{"formula": "breakdown of Ru(C2H4)Cl(CO)3 already adsorbed on ruthenium (0001) into RuCl(CO)3* and C2H4*", "xc": "harmonic transition-state theory on RPBE//rev-vdW-DF2", "remark": "a ligand is bound by another atom than usual; only an estimate, as no saddle converged", "decadic logarithm of the forward rate coefficient in s⁻¹ at 200 °C": 7.9, "decadic logarithm of the forward rate coefficient in s⁻¹ at 300 °C": 9.1, "decadic logarithm of the forward rate coefficient in s⁻¹ at 400 °C": 9.9}